Calculated properties

amorphous Al2O3 with 7.2 OH per nm², surface Al atom (bonded to 5 O, and to O of the adsorbate; 2.0 Å below the adsorbate-free surface's top heavy atom) beside intact adsorbed BuOH, coverage 0.90 per nm² / r2SCAN+rVV10 (remark: one small patch, and a learned potential made the glass; the surface is metastable, as it has a lower form) / shortest Al-O bond distance: 1.83 Å / largest bonded Al–O distance: 2.08 Å / aluminum–oxygen bond distance to the adsorbate: 1.99 Å
perovskite CaHfO3, (001) film at -2% biaxial strain, space group P21/m / r2SCAN+rVV10 (remark: not checked against measurements) / E(strained) − E(stress-free): 57.6 meV per formula unit / mean in-plane stress σ$_∥$ (tension positive): -7.5 GPa
clean (110) surface of tungsten, reaction [S]* + Mo(PhEt)2 → [S]Mo(PhEt)* + PhEt (Mo(PhEt)2 = bis(ethylbenzene)molybdenum) at a full inhibitor layer of butanethiol (bound by BuSH → C4H9* + S* + ½ H2; 2.7 per nm²), 1.48 nm² surface unit cell / r2SCAN+rVV10 (remark: not checked against measurements; a structure isn't fully relaxed) / reaction energy from the separated reactants to the separated products: 1.31 eV
AlN, missing aluminum atom (V$_\text{Al}$), net magnetization 1 μB (q = -2), 0 μB (q = -3), metastable geometry for q = -2 / HSE06 + one-dimensional multiphonon theory (remark: the carrier changes its orbital on the way; from an extrapolated curve; other routes probably dominate; such values missed their lab check badly, and real capture can be far faster) / hole capture cross section by direct multiphonon emission at 300 K for the defect in charge state -3: 4.4e-23 cm² / hole capture cross section by direct multiphonon emission at 150 K for the defect in charge state -3: 3e-23 cm² / hole capture cross section by direct multiphonon emission at 450 K for the defect in charge state -3: 1.6e-22 cm² / hole trapping coefficient at 300 K via direct multiphonon emission, trap charge state -3 prior to capture: 4e-16 cm³/s / activation energy of the hole capture cross section near 300 K for charge state -3: 0.05 eV
gas-phase reaction Si(SiH3)Cl3 → Si(SiH3)Cl2 + Cl / a collision-limit estimate on r2SCAN-D4//PBE0-D3(BJ) (remark: not checked against measurements) / log10 of an upper bound on the high-pressure rate constant in s⁻¹ at 200 °C: -30.5 / log10 of an upper bound on the high-pressure rate constant in s⁻¹ at 300 °C: -22.1 / log10 of an upper bound on the high-pressure rate constant in s⁻¹ at 400 °C: -16.2
B-substituted wurtzite Al$_{0.67}$Sc$_{0.33}$N (8.33% cation-site substitution), (0001) growth plane, -1% biaxial strain, disorder represented by a single quasi-random Al$_{28}$Sc$_{16}$B$_4$N$_{48}$ supercell / r2SCAN+rVV10 (remark: the same calculation in HSE06 missed its lab check) / calculated energy band gap (counting any defect levels): 2.86 eV
reaction Ni(PF3)4(g) + 1/2 Si2Cl6(g) + 3/2 H2(g) → NiSi(s) + 4 PF3(g) + 3 HCl(g) / ωB97M-V with measured sublimation enthalpies and rev-vdW-DF2's formation energy of the solid (remark: this method missed its lab check) / enthalpy change of the reaction at 298 K: 2.18 eV
4H-SiC, nickel interstitial (Ni$_\text{i}$), 4H polytype, charge +1, spin 1/2, about Cs symmetry, nucleus: Si with 4 C at 1.85 to 2.06 Å and 1 Ni at 2.22 Å, 2.22 Å from the atom with the most spin, mean of 2 alike / PBEsol on HSE06 geometries / site spin magnetisation (Voronoi-cell integration): 0.009 electrons
elementary step CH$_3$CH(CH$_2$)CH$_3$* → CH$_3$C(CH$_2$)CH$_3$* + H* at the Al/Ni-terminated (110) surface of NiAl / rev-vdW-DF2 (remark: this method missed its lab check) / energy barrier for the surface reaction from the adsorbed initial state: 0.66 eV
the reaction Nb(CH3)3Cl2* → Nb(CH3)2Cl2* + CH3* on Si-terminated NbSi2(10-12) / optB88-vdW//rev-vdW-DF2 (remark: the same calculation in rev-vdW-DF2 missed its lab check) / energy barrier for the surface reaction from the adsorbed initial state: 0.16 eV / TS energy vs. gas-phase reactant: -1.40 eV
clean monoclinic ZrO$_2$($\bar{1}$11), ordered monolayer of the thiol C6H6S (R-SH → RS* + H*, R = phenyl, H* on a surface anion) / rev-vdW-DF2 (remark: not checked against measurements; a small difference, which magnifies errors; at one density or more, protons moved, so the layer isn't quite the equation's product) / grafting energy per additional molecule between grafting densities of 2.25 and 4.51 nm⁻² (negative = favourable): -0.7 eV
H penetration into Mo(110), 1.8 × 10¹⁴ H atoms/cm², from the preferred subsurface site in the top 2.15 Å to the preferred site 2.15–4.3 Å deep, tunneling not included / rev-vdW-DF2 + harmonic transition-state theory / rate constant at 200 °C expressed as log₁₀(k/s⁻¹): 10.7 / rate constant at 300 °C expressed as log₁₀(k/s⁻¹): 11.1 / rate constant at 400 °C expressed as log₁₀(k/s⁻¹): 11.5